Relaxed structures from a DFT study of these cases:
- C on O's site with added H near the interface of amorphous HfO2 on amorphous InGaZn4O7
- C on O's site near the interface of amorphous HfO2 on amorphous InGaZn4O7

They can include metastable forms and reference structures, such as a clean host or a free molecule. Learned potentials proposed many of the starting structures, and made any amorphous part.

A periodic cell (CGa11Hf40In11O156Zn44, charge +3, net moment 1 μB), relaxed in r2SCAN:
263
Lattice="11 0 0 0 11 0 0 0 26.5684" pbc="T T T"
O 4.321 8.564 0.155
O 10.927 7.126 0.598
In 1.485 2.502 0.776
O 2.821 6.43 0.77
O 9.658 9.508 0.872
O 6.699 8.886 0.959
Zn 0.124 10.771 0.963
Zn 7.328 7.05 1.095
O 6.175 5.493 1.341
Zn 5.862 1.774 1.392
O 1.129 4.427 1.393
Zn 2.789 8.369 1.443
O 5.178 10.951 1.489
O 1.791 9.963 1.6
In 7.897 10.465 1.582
O 10.857 1.532 1.936
Zn 3.321 0.085 2.031
Zn 4.468 6.001 2.007
Zn 10.144 8.045 2.146
O 7.733 1.378 2.362
O 2.573 1.894 2.488
Zn 5.432 9.111 2.542
O 5.359 3.19 2.587
O 8.919 4.011 2.574
Zn 6.939 4.233 2.643
Ga 9.294 2.244 2.713
Zn 1.692 5.605 2.694
O 8.523 7.129 2.745
O 4.135 7.722 2.915
Zn 0.954 1.653 3.626
O 3.385 5.303 3.63
O 7.06 9.831 3.589
In 3.739 3.135 3.796
O 4.066 10.543 3.845
O 0.313 6.275 3.887
In 9.143 5.528 4.015
O 10.251 9.058 3.985
Zn 5.857 0.216 4.347
Zn 8.163 8.444 4.292
O 10.003 1.736 4.438
O 7.178 4.738 4.551
Ga 3.553 6.992 4.682
O 2.174 8.359 4.687
Ga 0.411 7.883 4.846
Zn 10.235 10.819 4.875
O 1.865 3.062 5.018
Ga 2.803 10.057 5.016
O 5.053 2.008 5.059
O 1.338 0.27 5.172
Zn 6.412 3.293 5.508
Zn 1.099 4.872 5.477
O 8.303 7.011 5.596
O 5.082 7.389 5.632
O 10.16 4.674 5.791
Zn 6.5 6.102 5.814
Zn 9.564 2.829 6.057
O 2.467 6.045 6.172
Ga 1.565 1.771 6.334
O 6.188 10.826 6.31
O 9.203 10.491 6.461
O 10.988 7.661 6.616
Zn 5.464 8.966 6.694
O 3.66 9.905 6.66
Zn 4.796 1.218 6.796
O 7.784 2.375 6.752
O 5.519 4.62 6.852
Ga 7.764 0.488 7.016
In 9.496 6.193 7.183
O 0.041 2.251 7.271
O 2.93 1.399 7.522
Zn 3.869 5.404 7.456
Zn 9.942 9.13 7.577
Zn 1.655 7.031 7.815
O 7.909 5.322 8.186
Ga 2.892 10.518 8.177
O 6.195 8.404 8.401
O 1.032 10.95 8.368
O 5.248 2.15 8.463
In 6.658 3.688 8.456
O 1.678 8.908 8.579
O 3.514 6.976 8.732
C 0.589 9.673 8.675
O 7.601 0.284 8.818
O 0.055 5.882 8.759
O 9.001 7.912 8.829
Ga 0.161 1.521 8.947
O 2.735 4.441 8.885
Zn 3.287 2.619 9.17
In 6.925 6.605 9.517
Zn 4.535 8.396 9.633
O 4.043 10.411 9.632
Zn 5.65 0.786 9.694
Zn 0.877 4.369 9.756
In 7.454 9.488 9.876
O 1.292 2.449 10.017
O 5.532 5.032 10.037
Ga 10.069 6.857 10.037
O 10.08 0.835 10.237
In 3.554 5.675 10.439
O 7.419 3.194 10.472
Zn 8.196 1.416 10.589
In 10.856 9.766 10.799
O 8.541 6.266 10.941
O 6.224 8.09 10.917
O 4.036 2.16 10.978
O 0.295 7.673 11.086
O 6.706 0.201 11.168
Zn 5.645 3.464 11.407
O 10.655 4.316 11.39
O 8.907 9.237 11.411
Zn 8.691 4.385 11.521
In 3.486 0.113 11.647
O 3.765 7.49 11.551
Zn 10.756 2.319 11.73
O 1.66 10.098 11.881
O 2.417 4.81 12.019
Zn 1.994 8.105 11.997
Zn 2.648 2.812 12.301
O 9.017 1.61 12.489
Zn 8.36 7.557 12.508
Ga 5.224 8.09 12.615
O 4.791 9.869 12.702
Zn 8.863 10.688 12.704
Zn 0.473 5.465 12.867
O 1.066 1.835 13.033
Zn 6.243 0.154 13.073
O 5.107 4.17 13.152
O 8.268 4.234 13.447
O 6.645 7.182 13.436
O 3.832 1.054 13.483
O 1.508 7.132 13.586
O 9.627 6.692 13.746
Zn 3.394 5.078 13.757
Zn 6.562 5.19 13.81
Zn 1.035 10.963 13.801
O 6.553 1.898 13.936
O 10.316 9.957 13.864
Ga 8.324 2.451 14.044
O 7.512 9.979 13.976
O 2.884 3.253 14.35
Zn 10.828 8.11 14.267
O 10.928 4.328 14.527
O 4.569 8.154 14.619
Zn 4.083 10.343 14.674
Hf 4.77 2.365 14.755
O 2.217 9.766 14.849
Hf 1.073 2.728 15.009
Hf 9.277 5.306 15.244
O 9.455 1.579 15.252
Hf 2.579 7.728 15.309
O 3.076 5.792 15.524
Hf 8.863 10.298 15.489
O 7.234 5.849 15.569
Hf 6.476 7.757 15.598
O 1.046 0.894 15.695
O 4.77 0.747 16.033
O 8.425 8.363 16.027
O 8.199 3.71 16.084
O 5.008 3.856 16.101
O 0.671 7.753 16.05
O 7.605 0.435 16.575
O 10.408 9.879 16.678
O 1.818 3.35 16.811
Hf 1.429 10.278 16.924
O 5.41 6.612 17.02
O 5.864 9.148 16.96
O 9.741 5.985 17.059
O 2.97 8.772 17.072
Hf 8.781 2.096 17.221
Hf 3.329 4.699 17.236
Hf 6.595 4.691 17.353
Hf 10.274 7.91 17.526
Hf 5.853 0.093 17.665
O 10.225 3.483 18.048
O 2.003 0.698 18.16
Hf 4.466 7.955 18.187
O 10.161 0.966 18.293
O 7.242 2.878 18.277
O 2.989 6.316 18.447
Hf 0.904 2.287 18.5
O 4.89 4.327 18.533
O 0.652 9.157 18.618
O 7.656 5.82 18.709
O 8.849 8.627 18.906
O 7.434 0.272 19.038
O 4.697 9.911 18.952
O 5.11 1.522 19.219
O 2.291 3.847 19.198
Hf 9.538 5.102 19.158
O 0.155 6.627 19.161
Hf 9.271 10.604 19.587
O 5.587 7.428 19.848
Hf 4.176 3.266 20.098
Hf 1.756 5.652 20.157
Hf 7.164 2 20.315
Hf 7.642 7.669 20.257
O 8.61 3.617 20.368
O 0.579 2.019 20.489
Hf 1.122 8.878 20.494
Hf 4.366 0.006 20.569
O 2.406 10.38 20.655
O 10.882 4.663 20.773
O 2.63 7.522 20.838
O 8.928 1.121 20.856
O 8.91 6.364 20.937
O 10.811 10.351 21.016
O 5.881 3.439 21.112
O 3.332 1.718 21.156
O 3.486 4.92 21.276
O 8.293 9.497 21.263
O 6.144 0.531 21.466
Hf 9.959 2.741 21.561
Hf 4.671 7.344 21.713
Hf 1.571 0.834 21.856
O 4.715 9.42 21.859
O 10.923 7.891 22.033
O 6.702 7.928 22.158
O 1.34 5.807 22.394
Hf 10.127 5.878 22.487
O 7.814 2.52 22.689
O 5.698 5.863 22.709
Hf 6.594 9.98 22.679
O 1.607 3.027 22.854
Hf 9.901 9.839 22.859
O 10.799 1.085 22.977
Hf 6.479 4.035 22.993
O 1.456 9.646 22.967
O 10.228 3.9 23.222
Hf 2.813 4.476 23.177
O 3.587 7.351 23.439
Hf 1.544 7.626 23.421
O 8.225 5.449 23.466
O 8.265 10.844 23.547
O 4.557 3.411 23.617
O 2.506 0.83 23.711
O 8.842 8.213 23.769
Hf 7.066 7.052 24.111
O 5.673 0.568 24.266
Hf 0.38 2.44 24.501
O 10.944 6.697 24.519
O 6.069 8.878 24.502
Hf 7.701 1.448 24.634
Hf 4.044 1.799 24.845
O 10.709 9.71 24.789
Zn 9.019 4.122 24.91
O 2.43 5.628 24.861
Hf 1.801 10.379 24.941
O 7.092 3.52 24.993
O 9.463 2.05 25.17
O 5.557 6.107 25.315
O 2.07 8.37 25.278
O 2.3 2.913 25.439
Hf 3.843 7.097 25.505
Hf 9.819 8.093 25.637
O 10.861 4.106 25.709
O 3.597 10.982 25.836
O 8.17 6.982 25.913
O 0.82 0.864 26.004
Hf 5.512 10.129 26.061
O 7.236 0.335 26.313
Zn 5.829 4.364 26.274
Hf 0.965 5.638 26.304
O 4.977 2.602 26.415

A periodic cell (CGa11Hf40In11O156Zn44, charge +3, net moment 1 μB), relaxed in r2SCAN:
263
Lattice="11 0 0 0 11 0 0 0 26.5684" pbc="T T T"
O 4.321 8.522 0.157
O 10.932 7.075 0.607
In 1.521 2.436 0.772
O 2.821 6.386 0.78
O 9.673 9.454 0.905
O 6.725 8.838 0.953
Zn 0.143 10.719 0.963
Zn 7.38 7.011 1.106
O 6.231 5.459 1.327
Zn 5.879 1.689 1.355
O 1.136 4.36 1.364
Zn 2.793 8.331 1.444
O 5.146 10.872 1.546
In 7.906 10.411 1.593
O 1.781 9.904 1.658
O 10.883 1.458 1.948
Zn 4.531 5.979 1.971
Zn 10.219 8.012 2.181
Zn 3.314 10.997 2.152
O 7.733 1.283 2.425
O 2.599 1.836 2.481
O 5.432 3.132 2.54
O 8.953 3.881 2.504
Zn 5.471 9.051 2.548
Zn 6.991 4.188 2.611
Zn 1.799 5.566 2.603
Ga 9.312 2.119 2.738
O 8.595 7.049 2.784
O 4.168 7.688 2.885
Zn 0.978 1.529 3.617
O 3.473 5.245 3.558
O 7.036 9.758 3.617
In 3.786 3.091 3.736
O 0.394 6.155 3.839
In 9.314 5.371 3.894
O 4.022 10.537 4.005
O 10.29 8.912 4.085
Zn 8.206 8.376 4.257
Zn 5.849 0.18 4.375
O 9.999 1.598 4.467
O 7.316 4.828 4.496
Ga 3.616 6.942 4.634
O 2.201 8.269 4.644
Ga 0.473 7.729 4.904
O 5.141 2.072 5.027
O 1.894 3.006 4.999
Zn 10.136 10.689 4.959
Ga 2.732 9.969 5.119
O 1.299 0.206 5.154
Zn 6.568 3.317 5.407
Zn 1.169 4.845 5.41
O 5.132 7.414 5.579
O 10.211 4.508 5.734
Zn 6.576 6.15 5.772
O 8.314 7.165 5.858
Zn 9.627 2.678 6.101
O 2.676 5.906 6.085
Ga 1.552 1.716 6.285
O 8.762 10.274 6.292
O 5.958 10.883 6.397
O 0.294 7.109 6.606
Zn 5.26 9.016 6.633
O 7.795 2.361 6.739
Zn 4.77 1.438 6.787
O 5.733 4.604 6.773
O 3.349 9.647 6.864
Ga 7.614 0.505 7.017
O 0.286 9.589 7.126
Zn 3.964 5.001 7.173
In 9.681 5.958 7.221
Zn 8.179 8.624 7.169
O 0.046 1.929 7.325
O 2.915 1.4 7.5
Zn 1.81 6.754 7.855
C 10.665 9.8 8.051
O 6.385 8.458 8.196
O 8.06 5.282 8.266
Ga 2.913 10.66 8.306
O 5.241 2.264 8.485
In 6.764 3.695 8.463
O 2.918 4.622 8.729
O 7.605 0.333 8.835
O 0.084 5.816 8.94
O 8.904 7.923 8.886
Ga 0.43 1.488 9.075
O 3.179 7.426 9.089
Zn 3.338 2.772 9.214
O 1.379 10.868 9.245
Zn 4.689 8.546 9.414
In 7.077 6.627 9.555
O 4.212 10.485 9.623
Zn 5.706 0.878 9.719
O 1.458 2.643 10.006
O 5.624 5.108 9.982
Ga 10.12 7 10.033
In 7.528 9.571 10.002
Zn 0.945 4.512 10.132
O 10.194 0.948 10.342
In 3.674 5.809 10.366
O 7.46 3.24 10.508
Zn 8.267 1.475 10.616
O 0.5 7.94 10.745
In 0.078 9.974 10.743
O 6.105 8.13 10.791
O 4.111 2.175 11.001
O 8.652 6.366 11.04
O 6.786 0.251 11.203
Zn 5.678 3.515 11.408
O 9.08 9.282 11.405
O 10.613 4.31 11.621
Zn 8.671 4.457 11.584
In 3.534 0.136 11.657
O 2.357 4.793 11.717
Zn 10.681 2.357 11.889
Zn 2.067 8.04 11.978
O 1.782 10.043 12.006
O 3.811 7.052 12.131
Zn 2.61 2.86 12.195
O 8.977 1.633 12.558
Zn 8.45 7.646 12.601
Ga 5.259 8.091 12.652
O 4.851 9.866 12.651
Zn 8.96 10.71 12.72
O 1.098 1.826 13.029
Zn 0.319 5.516 13.048
Zn 6.287 0.153 13.101
O 5.126 4.225 13.124
O 6.71 7.246 13.449
O 8.252 4.264 13.51
Zn 3.405 5.274 13.503
O 3.805 1.012 13.551
O 1.433 7.14 13.574
Zn 6.552 5.242 13.832
O 9.671 6.698 13.817
Zn 1.099 10.976 13.827
O 6.523 1.915 13.947
O 10.36 9.998 13.92
O 7.58 9.982 13.966
Ga 8.284 2.479 14.108
O 2.898 3.378 14.203
Zn 10.846 8.169 14.339
O 10.897 4.301 14.646
Hf 4.739 2.417 14.72
O 4.622 8.283 14.709
Zn 4.115 10.351 14.717
O 2.218 9.783 14.912
Hf 1.153 2.77 14.986
O 9.406 1.559 15.291
Hf 9.248 5.312 15.325
Hf 2.59 7.749 15.321
O 3.134 5.828 15.433
Hf 8.882 10.327 15.512
O 7.224 5.872 15.605
O 1.068 0.958 15.728
Hf 6.485 7.79 15.652
O 8.446 8.377 16.05
O 4.777 0.801 16.061
O 8.182 3.709 16.119
O 5.027 3.879 16.091
O 0.698 7.694 16.083
O 7.592 0.425 16.605
O 10.45 9.87 16.668
O 1.903 3.383 16.783
Hf 1.454 10.313 16.947
O 5.382 6.615 17.039
O 5.902 9.148 17.041
O 9.723 5.997 17.127
O 2.969 8.774 17.091
Hf 3.368 4.766 17.172
Hf 8.773 2.086 17.259
Hf 6.585 4.689 17.385
Hf 10.298 7.928 17.552
Hf 5.84 0.12 17.683
O 10.229 3.487 18.064
O 2.035 0.726 18.185
Hf 4.459 7.968 18.214
O 10.165 0.953 18.298
O 7.237 2.89 18.31
O 2.983 6.327 18.45
Hf 0.924 2.312 18.486
O 4.875 4.336 18.528
O 0.672 9.175 18.627
O 7.638 5.829 18.743
O 8.861 8.634 18.927
O 4.67 9.93 18.966
O 7.437 0.296 19.059
O 5.111 1.526 19.243
O 2.271 3.847 19.209
Hf 9.528 5.111 19.183
O 0.163 6.655 19.199
Hf 9.266 10.613 19.606
O 5.581 7.435 19.869
Hf 4.16 3.26 20.084
Hf 1.758 5.645 20.16
Hf 7.637 7.669 20.265
Hf 7.157 2.001 20.353
O 8.607 3.619 20.395
O 0.576 2.004 20.47
Hf 1.111 8.856 20.507
Hf 4.355 0.006 20.59
O 2.4 10.361 20.674
O 10.88 4.659 20.777
O 8.93 1.123 20.881
O 8.905 6.364 20.949
O 2.627 7.509 20.864
O 10.805 10.334 21.029
O 5.862 3.447 21.116
O 3.316 1.717 21.156
O 3.47 4.896 21.29
O 8.285 9.496 21.283
O 6.138 0.52 21.484
Hf 9.981 2.737 21.552
Hf 4.666 7.341 21.73
Hf 1.558 0.821 21.852
O 4.709 9.413 21.878
O 10.914 7.866 22.045
O 6.701 7.916 22.174
O 1.332 5.779 22.406
Hf 10.114 5.863 22.499
O 7.763 2.489 22.704
O 5.683 5.857 22.725
Hf 6.586 9.968 22.695
O 1.562 2.985 22.841
Hf 9.894 9.818 22.874
O 10.788 1.054 22.985
Hf 6.452 4.023 23.001
O 1.437 9.611 22.974
O 10.202 3.876 23.225
Hf 2.782 4.426 23.176
Hf 1.541 7.595 23.426
O 8.207 5.428 23.467
O 3.586 7.354 23.457
O 4.538 3.383 23.618
O 8.257 10.816 23.582
O 2.517 0.787 23.693
O 8.843 8.182 23.781
Hf 7.061 7.033 24.122
O 5.666 0.534 24.274
Hf 0.344 2.411 24.509
O 10.94 6.666 24.522
O 6.072 8.859 24.523
Hf 7.677 1.433 24.641
Hf 4.033 1.761 24.834
O 10.699 9.686 24.808
Zn 8.991 4.11 24.917
O 2.425 5.596 24.856
Hf 1.797 10.346 24.93
O 7.076 3.499 25.004
O 9.441 2.014 25.185
O 5.551 6.075 25.326
O 2.055 8.34 25.292
O 2.275 2.886 25.41
Hf 3.837 7.06 25.504
Hf 9.829 8.056 25.646
O 10.823 4.087 25.696
O 3.59 10.943 25.835
O 8.185 6.936 25.915
O 0.821 0.827 26.004
Hf 5.493 10.095 26.078
Zn 5.814 4.32 26.286
Hf 0.954 5.586 26.293
O 7.18 0.357 26.368
O 4.943 2.564 26.414

A periodic cell (CGa11Hf40In11O156Zn44, charge +4), relaxed in r2SCAN:
263
Lattice="11 0 0 0 11 0 0 0 26.5684" pbc="T T T"
O 4.308 8.554 0.195
O 10.931 7.111 0.579
In 1.385 2.483 0.813
O 2.803 6.422 0.821
O 9.651 9.476 0.843
O 6.697 8.86 0.932
Zn 0.116 10.731 0.974
Zn 7.326 7.021 1.071
O 6.167 5.469 1.339
Zn 5.852 1.75 1.389
O 1.075 4.419 1.423
Zn 2.771 8.352 1.464
O 5.155 10.931 1.482
O 1.779 9.942 1.634
In 7.896 10.43 1.568
Zn 3.304 0.078 2.041
O 10.803 1.477 1.966
Zn 4.468 5.979 2.021
Zn 10.134 8.012 2.121
O 7.684 1.318 2.421
O 2.521 1.868 2.516
Zn 5.418 9.07 2.502
O 5.329 3.158 2.59
O 8.887 3.959 2.59
Zn 6.909 4.205 2.643
Zn 1.712 5.623 2.667
O 8.53 7.079 2.727
Ga 9.249 2.193 2.75
O 4.125 7.693 2.948
O 7.056 9.77 3.549
O 3.376 5.272 3.65
Zn 0.921 1.607 3.654
In 3.702 3.106 3.797
O 4.067 10.518 3.836
O 0.327 6.237 3.91
In 9.131 5.484 4.013
O 10.25 9.026 3.971
Zn 5.879 0.206 4.266
Zn 8.151 8.394 4.26
O 9.981 1.691 4.465
O 7.152 4.701 4.557
Ga 3.543 6.962 4.695
Ga 0.407 7.861 4.845
O 2.182 8.344 4.789
Zn 10.215 10.771 4.876
Ga 2.822 10.051 5.03
O 5.011 1.976 5.062
O 1.823 3.019 5.059
O 1.333 0.221 5.223
Zn 1.074 4.844 5.432
Zn 6.367 3.258 5.489
O 8.27 6.97 5.572
O 5.044 7.35 5.689
O 10.14 4.624 5.814
Zn 6.472 6.067 5.807
Zn 9.551 2.786 6.076
O 2.451 5.98 6.181
O 6.252 10.786 6.209
Ga 1.521 1.737 6.365
O 9.216 10.482 6.489
O 10.935 7.613 6.598
Zn 5.525 8.961 6.646
O 3.776 10.076 6.654
Zn 4.791 1.111 6.756
O 7.761 2.358 6.77
O 5.487 4.582 6.864
Ga 7.761 0.464 6.996
In 9.456 6.18 7.167
O 10.953 2.006 7.302
Zn 3.859 5.4 7.468
O 2.841 1.396 7.614
Zn 9.983 9.147 7.607
Zn 1.595 6.909 7.77
O 1.772 8.926 8.145
O 7.888 5.308 8.183
Ga 3.022 10.578 8.229
O 5.241 2.082 8.432
In 6.664 3.639 8.413
O 6.178 8.346 8.371
C 0.757 9.634 8.397
O 7.461 0.239 8.785
O 0.015 5.916 8.773
O 3.435 6.931 8.764
O 8.982 7.968 8.803
O 2.643 4.384 8.931
O 1.164 10.8 8.87
Ga 0.004 1.349 9.004
Zn 3.4 2.656 9.113
In 6.894 6.557 9.52
Zn 4.544 8.33 9.613
Zn 5.7 0.735 9.701
Zn 0.775 4.364 9.738
O 4.123 10.366 9.674
In 7.497 9.426 9.811
O 9.863 0.394 10.049
O 5.489 4.984 10.011
Ga 10.068 6.978 10.026
O 0.869 2.452 10.118
O 7.463 3.212 10.44
Zn 8.233 1.439 10.536
In 3.51 5.631 10.462
O 0.379 7.954 10.826
O 3.989 2.171 10.944
O 8.558 6.307 10.915
O 6.203 8.066 10.886
O 6.776 0.237 11.241
In 10.756 9.9 11.291
Zn 5.694 3.49 11.399
Zn 8.726 4.445 11.516
O 10.693 4.504 11.473
O 8.79 9.146 11.454
In 3.497 0.144 11.641
O 3.761 7.446 11.551
Zn 10.823 2.522 11.849
Zn 2.025 8.154 11.942
O 1.719 10.151 11.927
O 2.462 4.817 12.108
O 9.113 1.658 12.403
Zn 2.745 2.841 12.365
Zn 8.315 7.52 12.539
Ga 5.216 8.082 12.584
Zn 8.522 10.747 12.573
O 4.746 9.835 12.665
Zn 0.529 5.537 12.953
Zn 6.073 0.237 13.106
O 1.145 1.898 13.079
O 5.175 4.174 13.142
O 8.329 4.28 13.448
O 4.023 1.075 13.456
O 1.468 7.248 13.543
O 6.596 7.179 13.457
O 10.317 10.027 13.565
Zn 3.505 5.098 13.789
O 9.616 6.754 13.793
Zn 1.024 0.049 13.884
Zn 6.609 5.182 13.871
O 6.638 1.945 13.958
Ga 8.397 2.494 13.98
O 7.41 10.031 13.99
Zn 10.798 8.215 14.276
O 2.996 3.251 14.399
O 10.972 4.382 14.575
O 4.542 8.219 14.674
Zn 4.096 10.313 14.717
Hf 4.868 2.388 14.812
O 2.192 9.824 14.906
Hf 1.167 2.824 15.051
O 9.436 1.563 15.206
Hf 9.324 5.366 15.31
Hf 2.514 7.761 15.336
Hf 8.82 10.416 15.392
O 3.095 5.839 15.504
O 7.282 5.894 15.604
Hf 6.446 7.781 15.612
O 1.06 0.997 15.722
O 4.801 0.763 16.048
O 0.62 7.643 16.025
O 8.424 8.44 16.023
O 8.27 3.757 16.103
O 5.085 3.923 16.09
O 10.481 9.882 16.357
O 7.626 0.448 16.585
O 1.864 3.441 16.844
O 5.399 6.619 17.024
O 5.855 9.166 16.96
Hf 1.424 10.381 16.963
O 2.879 8.8 17.135
Hf 8.81 2.126 17.219
Hf 3.39 4.763 17.248
O 9.748 6.048 17.154
Hf 6.63 4.702 17.388
Hf 10.147 8.047 17.406
Hf 5.878 0.112 17.7
O 10.239 3.513 18.071
O 2.058 0.792 18.163
O 10.201 0.958 18.218
Hf 4.455 7.978 18.191
O 7.258 2.869 18.269
O 3.018 6.343 18.441
Hf 0.929 2.355 18.529
O 4.914 4.306 18.544
O 0.367 9.392 18.565
O 7.644 5.828 18.753
O 8.77 8.654 18.859
O 4.71 9.917 18.938
O 7.465 0.273 19.038
O 5.112 1.516 19.226
O 2.317 3.865 19.237
Hf 9.536 5.144 19.21
O 0.284 6.857 19.313
Hf 9.332 10.602 19.56
O 5.583 7.452 19.838
Hf 4.179 3.239 20.114
Hf 1.79 5.676 20.194
Hf 7.179 1.977 20.333
Hf 7.636 7.7 20.272
O 8.626 3.635 20.36
Hf 1.026 8.758 20.364
O 0.606 2.006 20.496
O 2.366 10.296 20.536
Hf 4.326 10.967 20.561
O 10.915 4.685 20.744
O 8.972 1.121 20.817
O 2.64 7.559 20.821
O 8.944 6.404 20.935
O 10.841 10.317 21.022
O 5.886 3.417 21.116
O 3.308 1.665 21.167
O 3.563 5.004 21.245
O 8.326 9.49 21.249
O 6.131 0.503 21.442
Hf 9.984 2.739 21.557
Hf 4.666 7.328 21.697
Hf 1.555 0.705 21.814
O 4.659 9.416 21.884
O 10.925 7.942 22.048
O 6.679 7.959 22.157
O 1.359 5.86 22.382
Hf 10.153 5.889 22.508
O 7.827 2.49 22.652
O 5.732 5.856 22.696
Hf 6.522 10.007 22.722
Hf 9.847 9.82 22.822
O 10.809 1.115 22.916
O 1.701 3.194 22.934
Hf 6.519 4.025 22.985
O 1.594 9.693 22.965
O 10.264 3.91 23.195
Hf 2.926 4.613 23.181
O 3.568 7.219 23.422
Hf 1.553 7.691 23.398
O 8.242 5.435 23.451
O 4.597 3.424 23.634
O 8.238 10.817 23.55
O 8.835 8.18 23.748
O 2.357 0.94 23.752
Hf 7.064 7.035 24.093
O 5.673 0.521 24.237
Hf 0.492 2.414 24.456
O 10.968 6.68 24.501
O 6.012 8.831 24.516
Hf 7.724 1.441 24.644
O 10.738 9.65 24.718
Hf 4.022 1.826 24.847
Zn 9.076 4.07 24.884
O 2.48 5.575 24.949
O 7.138 3.509 24.976
Hf 1.802 10.386 24.951
O 9.508 2.018 25.091
O 5.556 6.09 25.311
O 2.108 8.364 25.26
Hf 3.846 7.09 25.522
O 2.342 2.851 25.566
Hf 9.825 8.066 25.613
O 10.908 4.047 25.699
O 3.606 10.968 25.785
O 8.174 6.96 25.895
O 0.792 0.823 26.025
Hf 5.503 10.116 26.056
Zn 5.852 4.35 26.248
O 7.234 0.33 26.316
Hf 0.968 5.6 26.31
O 5.049 2.567 26.379
